1. orthorhombic Mo4RhPt3 [Amm2, orthorhombic]: DFT-LDA (remark: doubtful: it includes the strain energy of another functional's geometry) formation energy -0.3 eV/atom
2. monoclinic BaGeS2 [Pm, monoclinic]: HSEsol computed smallest direct gap 1.562 eV